First-principles data

hexagonal Ni2ZrGe [P63/mmc, no. 194] by r²SCAN, from the Fermi surface → average plasma frequency 3.59 eV